DFT results

clean C54-type TiSi$_2$(001) in comparison with amorphous HfO$_2$ at a surface OH concentration of 6.7 per nm², initial uptake of tetrakis(dimethylamido)hafnium after the inhibitor butanal (100 Pa; a layer with a one-molecule gap in each cell wherever it stays), precursor pressure of 10 Pa
functional: transition-state theory on optB88-vdW//r²SCAN+rVV10 (no better than guessing on published processes)
remark: r2SCAN+rVV10 missed its lab check on sticking probabilities; first steps on ideal surfaces, not a film's selectivity; one patch of a glass that a learned potential made; the limits are for a further step that takes 1 s or no time; the slab has a lower form; this approach missed its lab check on selectivity; uptake on HfO2 is rough; uptake on TiSi2(001) is rough
log₁₀ of uptake rate on TiSi$_2$(001) over HfO$_2$ (lower limit, 150 °C): -11.1
upper limit of log10 of the uptake rate on TiSi$_2$(001) over that on HfO$_2$ at 150 °C: 0.0